At the HSE06@PBE level, WO3 in Pbca shows a calculated band gap E_g of 3.02 eV. Measurements on WO3 (P21/c) find a band gap of 2.6 eV.

According to PBE, PdNiIn3 in P3m1 (uniaxial strain ∥ [0001]: +1.5%) (remark: doubtful) has a strain-induced change in total energy of 1.800 meV per atom.

According to r2SCAN, Al3AsSb2 in Imm2 (remark: without LO-TO splitting) has a maximum zone-center phonon frequency (no LO-TO splitting) of 346 1/cm.

According to PBEsol, CdHgSTe in P3m1 (-0.5% biaxial strain in the (0001) plane) has a strain-induced change in total energy of 0.410 meV per atom and an average in-plane stress (tensile positive) of -0.378 GPa.

At the PBE level, AgInSn in Cm ((010) biaxial strain, ε = -2%) shows an a-axis lattice constant of 10.89 Å, a cell length b of 4.358 Å, a c lattice constant of 3.066 Å, a mass per unit volume of 8.060 g/cc and a relative change in the (010) interplanar spacing of 2.452 %.

According to LDA, TaW in Cmmm has a shear sound speed (polycrystalline) of 2.219 km/s and a θ_D from elastic constants of 293.8 K.

According to r2SCAN, a two-dimensional crystal of ordered SnS1.5Se0.5 (remark: doubtful) has a conduction band minimum below the vacuum level of 5.54 eV.

At the r2SCAN level, ordered Cd0.75Zn0.25Se in Pm shows an orientationally averaged effective hole mass (harmonic average) of 0.297 m_0.

At the PET-OMat-S (machine-learned potential) level, PbSrHf2O6 in P4/mmm (at 3 GPa) shows a volume of 14.0 A^3/atom.

According to PET-OMat-S (machine-learned potential), HfZr3Si4 in Pm has a bulk elastic modulus of 141 GPa.

According to PBE, Ti3SiO8 in Cmmm (+3.6% shear strain between [010] and [100]) (remark: doubtful) has an effective mass of electrons of 1.13 m_0.

At the PBE level, CoAl in R-3m ((0001) biaxial strain, ε = +1%) shows a ⟨v_F⟩ of 2.621 10⁵ m/s, a spin polarization near the Fermi level of -44.14 %, a maximum site-projected spin moment of 1.427 μ_B, a strain-induced change in total energy of 2.111 meV per atom and an average in-plane stress (tensile positive) of 2.631 GPa.

According to PET-OMat-S (machine-learned potential), LiZnPS4 in I-4 has a lowest Γ-point phonon frequency excluding acoustic modes (imaginary reported as negative) of 82.44 1/cm.

At the PBE+D3(BJ) level, ZrSSe in P63mc shows a calculated min. direct gap of 1.169 eV.

According to r²SCAN0, CuAu-ordered Ga0.5In0.5P in P-4m2 (P = 1.5 GPa) has a calculated band gap E_g of 2.83 eV. Experiment gives Ga0.5In0.5P (phase not stated) a band gap of 1.83 eV (p-type layer in tandem cell).

At the r²SCAN+D3(BJ) level, GeHg2SnO5 in P3m1 shows a volume of 14.5 A^3/atom.

At the rev-vdW-DF2 level, h-BN in P63/mmc shows a heat of formation of -1.35 eV/atom. As measured, BN (P63/mmc) has a formation enthalpy of -252.5 kJ/mol, or -1.308 eV/atom (hexagonal, 298 K).

At the MACE-MPA-0 (machine-learned potential) level, La3Zr3In2C2 in P-4m2 shows a volume of 23.1 A^3/atom.

At the MACE-MPA-0 (machine-learned potential) level, NiMoP2 in P63/mmc (+2.4% strain along [0001], no Poisson relaxation) (remark: without LO-TO splitting) shows a maximum zone-center phonon frequency (no LO-TO splitting) of 281 1/cm.

At the r2SCAN level, CuCd2GaS4 in I-42m shows a volume of 21.8 A^3/atom.

At the revPBE+D3(BJ) level, MgGeO3 in C2/m (-2% biaxial strain in the (001) plane) shows an effective mass of electrons of 0.36 m_0.

According to PBE, ordered Hg0.25Zn0.75S in P3m1 has a calculated min. direct gap of 0.801 eV.

According to vdW-DF-cx, SrPbO3 in I4/mcm (remark: doubtful: it includes the strain energy of another functional's geometry) has a ΔE (vs. Cmcm phase) of 45.11 meV per atom.

At the PBE level, Tb7Ni4InSi12 in P4/m shows a heat of formation of -0.73 eV/atom.